Simulation summary

amorphous InGaZnO4 of low density (5.24 g/cm³), O atom (bonded to 2 In and 1 Zn; 3.45 Å from the defect) at an O vacancy holding one H (charge -1; as H on metal; the missing O was bonded to 1 In, 1 Ga and 1 Zn; nearest metals In at 1.5 Å, Ga at 1.7 Å, Zn at 1.9 Å, Zn at 3.4 Å and Zn at 3.4 Å) by LAK on r2SCAN geometries (remark: such values missed their lab check; a learned potential made the glass; metals trap two of the electrons, and in HSE06 such forms are almost never as stable as charge +1; the sign means little, as η is near 1) => C_Q(¹⁷O) 4.86 MHz